Calculated properties

Task: estimate the PET-MAD-S 1.6 (machine-learned potential) result for Ti replacing Zr (Ti_Zr) in hexagonal Hf3Zr3In in P63/m (1 in 12).
Answer: substitution energy 0.23 eV

Q: What does rMS-RPBEl give for Rh replacing Ag (Rh_Ag) in L12 Pt3Ag (1 in 8) (remark: doubtful: it includes the strain energy of another functional's geometry)?
A: The substitution energy is -0.34 eV.

Q: What does DFT (r2SCAN) give for Cu replacing Al (Cu_Al) in trigonal Co2AlSi2 in P-3m1 (1 in 6)?
A: The substitution energy is 1.35 eV.

Task: estimate the DFT (r2SCAN) result for In replacing Si (In_Si) in CsCl-type ruthenium monosilicide in Pm-3m (1 in 16).
Answer: substitution energy 1.83 eV